Computed values

When InAg (space group C2/m) is calculated with r2SCAN, the lattice constant a is 5.111 Å, the lattice constant b is 3.562 Å, the lattice constant c is 4.920 Å, the density is 8.808 g/cm³, the mean distance to the nearest neighbour is 2.864 Å and the β of the conventional cell is 110.4 °.

When Al3YN4 (space group Cmmm) is calculated with PBEsol, the volume is 9.9 Å³/atom.

When ScGaN2 (space group Pmmn) is calculated with HSE06, the calculated band gap is 2.68 eV.

We ran PET-OMat-S (machine-learned potential) on Al2LaCeSi2 (space group Imm2) and found that its volume is 22.2 Å³/atom.

When a neutral Ti interstitial in Ti2BSn (space group P63/mmc) (32-atom cell) is calculated with PBE, the density of states within about 0.4 eV of the Fermi level is 0.456 states/eV per atom.

When the (11-20) surface of HfNbCN (space group R3m) (8.0 Å film) is calculated with PBE, the work function is 3.43 eV.

When a neutral Ga vacancy in GaAlP2 (space group P3m1) (36-atom cell, from the pure elements) is calculated with r2SCAN (remark: doubtful), the defect formation energy is 4.80 eV.

We ran PBEsol on a neutral Ge vacancy (site 3 of 3) in Ge3Si5 (space group Cm) (32-atom cell) (remark: doubtful) and found that its net spin moment of the cell is 0.368 μB and its largest spin moment on one atom is 0.065 μB.

We ran optB86b-vdW on an atomically thin sheet of Sn2ZrSe6 (space group C2/m) (2 layers thick) and found that its calculated band gap is 0.21 eV.

We ran PBE on HfZr3O8 (space group Amm2) and found that its calculated widest gap near the Fermi level is 4.160 eV and its calculated gap between filled and empty levels is 4.160 eV.

We ran PBE on a neutral Se vacancy in B1 PbSe (calculated in a cell of 32 atoms) and found that its mean outward shift of the defect site's first shell of neighbours is -0.060 Å and its largest shift of a host atom is 0.060 Å.

When ordered AlSb0.5As0.5 (space group P-4m2) is calculated with PBEsol, the bulk modulus is 62 GPa.